DFT results

At the r2SCAN+rVV10 level, SnSc2Te4 (R-3m, rhombohedral) shows a lowest optical phonon at the zone centre (negative if imaginary) of 41.98 cm⁻¹.
At the MACE-MPA-0 (machine-learned potential) level, nickel germanide (P2_13, cubic) shows a lowest optical phonon at the zone centre (negative if imaginary) of 91.88 cm⁻¹.
According to r2SCAN meta-GGA, Sc3GeSe2 (Immm) (-1.5% uniaxial strain along [100]) has a lowest optical phonon at the zone centre (negative if imaginary) of 111.9 cm⁻¹.
At the HISS level, Zr2MoAu (P4/mmm, tetragonal) (remark: doubtful: differences from other cells or methods may come from unequal k-meshes, smearings or other settings) shows a lowest optical phonon at the zone centre (negative if imaginary) of 84.95 cm⁻¹.
According to MACE-MPA-0 (machine-learned potential), Rb2SrOsO6 (Fm-3m, cubic) has a lowest optical phonon at the zone centre (negative if imaginary) of 51.38 cm⁻¹.
According to PET-MAD-S 1.6+D3(BJ) (machine-learned potential), WAlO4 (C2/m, monoclinic) ([100]–[010] shear strain: +3%) has a lowest optical phonon at the zone centre (negative if imaginary) of 158.8 cm⁻¹.
According to GGA-PBEsol, ferroelectric LiNbO3 (R3c) (+2% biaxial strain in the (0001) plane, other dimensions held) has a lowest optical phonon at the zone centre (negative if imaginary) of 138.0 cm⁻¹, a mean electronic relative permittivity of 5.354, a long-wavelength refractive index (mean over directions) of 2.314 and a birefringence (extraordinary less ordinary index) of -0.069. In experiments on unstrained LiNbO3 (R3c), the electronic permittivity is 4.5 (single crystal, at 1060 nm, square of refractive index at 1.06 um), the refractive index is 2.2 (at 1060 nm, 298 K) and the size of the birefringence is 0.09 (single crystal, at 589 nm).
According to r2SCAN meta-GGA, cooperite (platinum(II) sulfide) (uniaxially strained by +2% along [100]) has a lowest optical phonon at the zone centre (negative if imaginary) of 107.1 cm⁻¹, a mean lattice thermal conductivity at 300 K of 71.86 W/(m K), a lattice thermal conductivity across the c axis at 300 K of 74.44 W/(m K), a lattice thermal conductivity along the c axis at 300 K of 66.72 W/(m K) and a mean lattice thermal conductivity at 300 K with a single isotope of each element of 75.50 W/(m K).
At the r2SCAN+rVV10 level, BN (P-6m2) (+1.5% uniaxial strain along [0001]) shows a lowest optical phonon at the zone centre (negative if imaginary) of 50.94 cm⁻¹.
According to GGA-PBEsol, delafossite silver indium oxide (R-3m, rhombohedral) (uniaxially strained by +1% along [11-20]) has a lowest optical phonon at the zone centre (negative if imaginary) of 83.20 cm⁻¹.
According to GGA-PBEsol, HfSn2PtS8 (C2/m, monoclinic) (+1.5% isotropic strain within the (100) plane) has a lowest optical phonon at the zone centre (negative if imaginary) of -63.81 cm⁻¹.
At the DFT-LDA level, ZrSHCl (R3m, rhombohedral) shows a lowest optical phonon at the zone centre (negative if imaginary) of 198.5 cm⁻¹.
At the MACE-MPA-0 (machine-learned potential) level, SrNi2Si2N (I4/mmm, tetragonal) (+3% axial strain along [100] at fixed cross-section) shows a lowest optical phonon at the zone centre (negative if imaginary) of 105.1 cm⁻¹.
At the PET-MAD-S 1.6 (machine-learned potential) level, ordered GaP0.2As0.8 (I-4m2, tetragonal) (-1.6% isotropic strain within the (001) plane) shows a lowest optical phonon at the zone centre (negative if imaginary) of 62.20 cm⁻¹.
At the SevenNet-l3i5 (machine-learned potential) level, Ti2Se (P63/mmc) (-3.6% biaxial strain in the (0001) plane, other dimensions held) shows a lowest optical phonon at the zone centre (negative if imaginary) of 84.76 cm⁻¹.
At the PET-OMat-S (machine-learned potential) level, nickel monoaluminide (Pmmn, orthorhombic) shows a lowest optical phonon at the zone centre (negative if imaginary) of 113.5 cm⁻¹.
According to r2SCAN meta-GGA, Y2Au2Al (Cmmm, orthorhombic) has a lowest optical phonon at the zone centre (negative if imaginary) of 70.06 cm⁻¹.
According to r2SCAN meta-GGA, BaZnCO3F2 (P6_3/m, hexagonal) has a lowest optical phonon at the zone centre (negative if imaginary) of 69.21 cm⁻¹, a mean electronic relative permittivity of 2.787, a long-wavelength refractive index (mean over directions) of 1.669 and a birefringence (extraordinary less ordinary index) of -0.105.
At the GGA-PBEsol level, D019 WCo3 (P63/mmc) (+3% biaxial strain in the (10-10) plane) shows a lowest optical phonon at the zone centre (negative if imaginary) of 94.70 cm⁻¹.
According to PET-OMat-S (machine-learned potential), ordered SnS0.4Te0.6 (Cm, monoclinic) has a lowest optical phonon at the zone centre (negative if imaginary) of 34.20 cm⁻¹.
At the PET-OMat-S (machine-learned potential) level, WV2C2Si (P6_3/mmc, hexagonal) shows a lowest optical phonon at the zone centre (negative if imaginary) of 59.19 cm⁻¹.
At the GGA-PBEsol level, Mn2RhB2 (Cmmm, orthorhombic) shows a lowest optical phonon at the zone centre (negative if imaginary) of 137.9 cm⁻¹.
At the GGA-PBEsol level, CsH2P (Cm, monoclinic) shows a lowest optical phonon at the zone centre (negative if imaginary) of 72.42 cm⁻¹, a mean electronic relative permittivity of 4.226 and a long-wavelength refractive index (mean over directions) of 2.056.
At the GGA-PBEsol level, Na2PbSe2 (P-3m1) shows a lowest optical phonon at the zone centre (negative if imaginary) of 49.83 cm⁻¹, a mean electronic relative permittivity of 7.672 and a long-wavelength refractive index (mean over directions) of 2.770.